ZrCu₂Zn in Fm3̄m, #225 by PBEsol + Boltzmann transport with electron-phonon scattering (remark: the same calculation in r2SCAN missed its lab check on Hall coefficients for a constant mean free path; the phonons aren't converged) -> ordinary Hall effect (OHE) coefficient at 295 K (weak field, negative for electrons) 1.14 ×10⁻¹⁰ m³/C, Hall mobility limited by electron-phonon scattering at T = 295 K 5.6 cm²/Vs
CaNiH3 in Pm-3m, r2SCAN structure by PBEsol + Boltzmann transport with a constant relaxation time (remark: the same calculation in r2SCAN missed its lab check on Hall coefficients for a constant mean free path) -> ordinary Hall effect (OHE) coefficient at 295 K (weak field, negative for electrons) 1.57 ×10⁻¹⁰ m³/C